| compound | system | functional | Wiberg bond order (WBO) of the silicon–germanium bond to the leaving group | IAO partial charge of the central Si [e] | charge of the departing Ge atom in the intrinsic atomic orbital basis [e] | new-bond Si–O Wiberg index |
|---|---|---|---|---|---|---|
| intermediate in the aqueous oxidation of the Si-Ge bond of SiH(GeH3)2-GeH3 (a cluster model of SiGe) by H2O2 with F⁻ | 3 further explicit waters, etchant at 1 mol/L, its parts already together, multistep oxidation; at this point: adduct | ωB97M-V/SMD//B3LYP-D4 | 0.93 | 0.45 | 0.18 | 0.36 |